Calculated properties

tantalum palladium telluride (Ta₂Pd₉Te) [P4/mmm, no. 123], neutral interstitial oxygen atom, 24-atom cell by HSE06 => density of states within about 0.4 eV of the Fermi level 0.281 states/eV per atom
Pb₆S₄SeTe [Cm, no. 8], substitutional phosphorus on the sulfur site (site 4 of 4), 1 in 12 by LDA (remark: doubtful: it includes the strain energy of another functional's geometry) => substitution energy 2.17 eV
cesium ruthenium oxide (Cs₄RuO₄) [C2/m, no. 12], (0 1 0)-oriented surface, 13.2 Å film by HSE06 => mean distance to the nearest neighbour 2.296 Å, distance between the film's outermost nuclei 12.29 Å, shortest distance between two atoms 1.802 Å
MoSi2-type Au₂Al, (1 0 0)-oriented surface, 10.0 Å film by PBEsol => density of states within about 0.2 eV of the Fermi level 0.328 states/eV per atom
MgZnSiO₄ [Cm, no. 8], neutral vacancy on the silicon sublattice (site 2 of 2), 28-atom cell, from the pure elements by PET-OMat-S (machine-learned potential) => formation energy 11.95 eV
cadmium aluminum tin oxide (CdAl₂SnO₆) [R3, no. 146], neutral vacancy on the tin sublattice, 40-atom cell by HSE06 => calculated widest gap near the Fermi level 2.047 eV, calculated gap between filled and empty levels 0.538 eV, net spin moment of the cell 4 μB, largest spin moment on one atom 0.660 μB
Hf3SSeTe4 [P3m1], neutral Hf vacancy (next to 3 S), 36-atom cell by HSE06+D3(BJ) (remark: doubtful: the cell, or its vacuum, may be too small for this result) => density of states within about 0.4 eV of the Fermi level 0.121 states/eV per atom
tantalum chloride (TaCl₄) [C2/m, no. 12], neutral vacancy on the chlorine sublattice (site 1 of 3), 40-atom cell by r2SCAN+D3(BJ) => mean outward shift of the defect site's first shell of neighbours 0.038 Å, largest shift of a host atom 0.156 Å
yttrium gallium selenide (Y₃GaSe₂) [Immm, no. 71], (0 1 0)-oriented surface, 14.4 Å film by optPBE-vdW => work function 3.59 eV
zirconium titanium nitride (Zr₃TiN₄) [P1̄, no. 2], neutral vacancy on the titanium sublattice, 32-atom cell by PBEsol (remark: doubtful: it relaxed to a cell whose proportions differ from the given one's by over 8%) => density of states within about 0.4 eV of the Fermi level 0.308 states/eV per atom
Ir₃CuZn₄ intermetallic [I4/mmm, no. 139], (1 0 0)-oriented surface, 4.2 Å film by PET-MAD-S 1.6 (machine-learned potential) => surface energy 1.72 J/m²
Ti₆CuZn intermetallic [P4/mmm, no. 123], neutral interstitial nitrogen atom, 32-atom cell by r²SCAN => density of states within about 0.4 eV of the Fermi level 1.157 states/eV per atom